{"compound": "zincblende gallium monoarsenide", "space_group": "F-43m", "system": "Mn atom occupying a Ga lattice site, charge -1, spin 5/2, about Td symmetry, nucleus: As with 4 Ga at 2.45 to 2.46 Å, 10.13 Å from the atom with the most spin, mean of 12 alike", "method": "PBEsol on HSE06 geometries", "remark": "the isotropic part lacks core polarization; in a test radical the isotropic part was over 25% off the all-electron value", "isotropic ⁷⁵As hyperfine coupling a [MHz]": 1.62, "axial ⁷⁵As hyperfine coupling b (A∥ = a + 2b) [MHz]": 0.13}